Calculations on rhombohedral rhodium(III) fluoride (RhF₃) (R-3c, No. 167) with HSE06@PBE yield a calculated band gap E_g of 2.62 eV.